First-principles data

Formula & Symmetry & Method & Intensity reflection coefficient at 450 nm [%] & Intensity reflection coefficient at 550 nm [%] & Intensity reflection coefficient at 633 nm [%] & Intensity reflection coefficient at 650 nm [%] \\
\hline
Ca$_{4}$Pd$_{3}$Pt & P4/mmm & r2SCAN & 50 & 68 & 73 & 73 \\
MgSn & Pmmn & r2SCAN & 76 & 74 & 69 & 68 \\
Ba$_{2}$Mg$_{3}$In & R$\bar{3}$m & r2SCAN & 48 & 57 & 60 & 60 \\
MoRh$_{3}$Ga$_{2}$ & P4/mmm & r2SCAN & 56 & 55 & 60 & 61 \\
TaFeNiIr & Pmmm & r2SCAN & 62 & 63 & 60 & 59 \\
Ra$_{3}$Mg$_{2}$As$_{4}$ & C2/m & r²SCAN+rVV10 & 36 & 34 & 31 & 31 \\
Sc$_{2}$MgGa$_{3}$ & Fmmm & r2SCAN & 51 & 53 & 53 & 53 \\
Y3Cu2Al4 & C2/m & r2SCAN & 40 & 45 & 53 & 55 \\
LaY$_{4}$Al$_{5}$ & P4/mmm & r2SCAN & 62 & 62 & 63 & 63 \\
VNi$_{2}$Rh & Pmmn & r2SCAN & 72 & 70 & 68 & 67 \\
Y$_{5}$ZnGa$_{2}$ & I4/mcm & r2SCAN & 34 & 53 & 64 & 65 \\
K2CrI4 & I4/mmm & r²SCAN+U+rVV10 & 10 & 9 & 8 & 8 \\
In$_{2}$Sn$_{2}$Bi & P$\bar{3}$m1 & r²SCAN+rVV10 & 86 & 85 & 85 & 85 \\
LaYGaAl & Amm2 & r2SCAN & 49 & 47 & 48 & 48 \\
BaAg$_{2}$Zn & R$\bar{3}$m & r2SCAN & 61 & 66 & 69 & 70 \\
VMoFe$_{2}$ & P4/mmm & r2SCAN & 53 & 51 & 58 & 59 \\